DFT results

α-ZrNCl (Pmmn) was studied in HSE06 with spin-orbit coupling where it matters, averaged at 300 K, over all directions, where its mean hole mass in HSE06 equals 0.71 mₑ.
Within HSE06 with spin-orbit coupling where it matters, averaged at 300 K, BaPbSe2 (I4_1/amd) (carriers: both) is found to have a mean hole mass in HSE06 of 0.45 mₑ.
Within HSE06 with spin-orbit coupling where it matters, averaged at 300 K, ZnGeAsP (Cc) (carriers: both) is found to have a mean hole mass in HSE06 of 0.38 mₑ.
Within HSE06 with spin-orbit coupling where it matters, averaged at 300 K, over all directions, K5Na2Mg7H8F13 (P-4m2) (carriers: holes) is found to have a mean hole mass in HSE06 of 1.14 mₑ.